Calculated properties

When BH2 on O/Mo(110) at an O precoverage of 8.0 atoms/nm² (supercell area of 1.12 nm²) is calculated with rev-vdW-DF2, the minimum bond length from adsorbed-species boron to surface molybdenum is 2.17 Å, the minimum bond length from adsorbed-species hydrogen to surface molybdenum is 2.15 Å and the adsorbate B–H bond length is 1.22 Å.